First-principles data

pristine monoclinic HfO2(-111), surface Hf atom (bonded to 6 O, and to N of the adsorbate; 1.1 Å below the adsorbate-free surface's top heavy atom) beside intact adsorbed SiMe2(NMe2)2, 0.76 nm⁻² coverage / PBEsol ΔSCF on r2SCAN+rVV10 geometries (remark: its lab check passed, but had no case like this; at best metastable, as a reacted form is lower; less sure for a transition metal in a compound) / core-level Hf 4f7/2 binding-energy shift (relative to the substrate's own line) 0.17 eV